{"compound": "Sc5ZrN4", "space_group": "No. 12", "method": "DFT-r2SCAN", "r2SCAN resistivity of a square wire of width 8 nm at 300 K, including any spin-orbit correction [micro-ohm cm]": 30.5, "τ_Drude (300 K, r2SCAN, SOC-corrected where applicable) [fs]": 19.4, "r2SCAN Ziman electron-phonon resistivity at 77 K, SOC-corrected where applicable [micro-ohm cm]": 1.76, "plasma frequency (r2SCAN, with any SOC correction) [eV]": 2.68, "relative temperature coefficient of the electron-phonon resistivity, d(ln ρ)/dT, at 300 K [% per K]": 0.470, "r2SCAN electrical resistivity anisotropy ratio (max/min, including any SOC correction)": 3.98}
{"compound": "Ti4CO", "space_group": "No. 119", "system": "spin-orbit: if heavy", "method": "DFT-r2SCAN", "r2SCAN resistivity of a square wire of width 8 nm at 300 K, including any spin-orbit correction [micro-ohm cm]": 76.5}
{"compound": "Nb2B3", "space_group": "No. 63", "method": "DFT-r2SCAN", "r2SCAN resistivity of a square wire of width 8 nm at 300 K, including any spin-orbit correction [micro-ohm cm]": 18.5, "τ_Drude (300 K, r2SCAN, SOC-corrected where applicable) [fs]": 12.8, "r2SCAN Ziman electron-phonon resistivity at 77 K, SOC-corrected where applicable [micro-ohm cm]": 0.83, "plasma frequency (r2SCAN, with any SOC correction) [eV]": 5.67, "relative increase in electron-phonon resistivity with temperature at 300 K in r²SCAN (spin-orbit correction included, if any) [% per K]": 0.458, "r2SCAN electrical resistivity anisotropy ratio (max/min, including any SOC correction)": 1.82}
{"compound": "MoPd8", "space_group": "No. 139", "method": "DFT-r2SCAN", "r2SCAN resistivity of a square wire of width 8 nm at 300 K, including any spin-orbit correction [micro-ohm cm]": 30.2, "τ_Drude (300 K, r2SCAN, SOC-corrected where applicable) [fs]": 17.8, "r2SCAN Ziman electron-phonon resistivity at 77 K, SOC-corrected where applicable [micro-ohm cm]": 2.87, "plasma frequency (r2SCAN, with any SOC correction) [eV]": 3.99, "relative increase in electron-phonon resistivity with temperature at 300 K in r²SCAN (spin-orbit correction included, if any) [% per K]": 0.357, "resistivity anisotropy ρ_max/ρ_min": 1.12}